First-principles data

Compound; Space group; System; Method; Result
Th₂S₂SeH₂; -; two-dimensional (2D) nanosheet; HSE06; ionization potential (IP) 7.84 eV
ordered Cs₀.₂₅Rb₀.₇₅Au; No. 166; (10-10)-oriented surface, 8.3 Å slab; PBEsol; calculated energy band gap 0.96 eV
BiIn₅Ag₂Ni₂; No. 156; (11-20)-oriented surface, 6.8 Å slab; LDA; WF 4.42 eV
Al2Te3; Cc; -; r2SCAN; atomic volume 32.5 Å3/atom